Simulation summary

[RPA@r²SCAN] cubic ScPtAuAl (F-43m): E_f = -0.89 eV per atom
[HSE06] hexagonal Al2MoC2 (P-6m2) (remark: doubtful: it includes the strain energy of another functional's geometry): E_f = 0.19 eV per atom